First-principles data

r2SCAN+rVV10 run on Mg2Cd2S2TeSe (No. 35) (remark: doubtful: it includes the strain energy of another functional's geometry) finished: energy of mixing from MgCdSSe and MgCdSTe in the Pmm2 structure = 6.364 meV/atom